DFT results

Formula	Space group	Method	Result	experiment
Gd₂CO	I4₁/amd	DFT-r2SCAN	volume 15.9 Å³/atom	-
KAgNb2O6	R3m	DFT-r2SCAN	share of O p in the valence edge 66 %; share of Ag d in the valence edge 33 %	-
CsNiO₂	Cmcm	r2SCAN+rVV10	formation energy -1.34 eV/atom	-
KCd₂InCl₆	Fm3̄m	r2SCAN+rVV10	net magnetic moment 0.00 μB/atom	-
YAlSe₃	Pnma	DFT-HSE06	theoretical least direct gap 2.93 eV	-
CsGaSi₂S₆	P1	DFT-PBE	volume 25.6 Å³/atom	-
SrZn₂P₂	P3̄m1	r2SCANh	net magnetic moment 0.00 μB/atom	-
Co2Ni	R-3m	DFT-r2SCAN	formation energy -0.01 eV/atom	-
Mg₂Ru₄IrSi₃	R3̄m	DFT-r2SCAN	net magnetic moment 0.00 μB/atom	-
Li₃SrOsN₃	R3̄	DFT-r2SCAN	theoretical least direct gap 0.32 eV	-
MgNi₇	Fm3̄m	DFT-r2SCAN	formation energy 0.00 eV/atom	-
Ga2Se5	I4/m	DFT-PBE	net magnetic moment 0.00 μB/atom	-
Cs₈Te₃	Pm3̄m	DFT-PBE	volume 68.9 Å³/atom	-
tetragonal BiOCl	-	r2SCAN+rVV10	density 7.76 g/cm³; cohesive energy 3.74 eV/atom	density 7.72 g/cm³ (tetragonal, 298 K)
Li₇SbSi₂O₁₀	C2/m	DFT-r2SCAN	density 3.93 g/cm³; energy above competing phases 84 meV/atom; cohesive energy 4.93 eV/atom	-
ThTiAsH	P4/nmm	PBEsol, harmonic	lowest optical phonon at Γ (negative if imaginary) by PBEsol 64 cm⁻¹; highest phonon at Γ without the LO shift by PBEsol 902 cm⁻¹; lowest phonon among the waves that double the cell (negative if imaginary) by PBEsol 37 cm⁻¹; most imaginary phonon (negative, or 0 if there is none) by PBEsol 0 cm⁻¹; top of the phonon spectrum by PBEsol 910 cm⁻¹; mean phonon frequency by PBEsol 347 cm⁻¹	-
Eu₂Ir₃PtSi₄	P4̄m2	DFT-PBE	net magnetic moment 0.00 μB/atom	-
Sr₂Au₂Bi	P4/mbm	DFT-PBE	density 8.83 g/cm³; energy above competing phases 30 meV/atom; cohesive energy 3.13 eV/atom; states at Fermi level 0.47 per eV per atom	-
perovskite-type RbTaO₃	-	DFT-HSE06	theoretical least direct gap 3.93 eV	-
NaCrCl₃	C222₁	r2SCAN+U+rVV10	largest atomic moment 3.45 μB; magnetisation 0.00 T; lead of parallel spins over the best other order -50 meV per magnetic atom	-
BaNi₂F₆	Fm3̄m	DFT-PBE	formation energy -2.42 eV/atom	-
MnCrWO6	P42nm	r2SCAN+U	net magnetic moment 0.00 μB/atom	-
CoPtO₂ delafossite	-	r2SCAN+U	volume 10.3 Å³/atom	-
V₃TeI₇	Cm	r2SCAN+U+rVV10	formation energy -0.52 eV/atom	-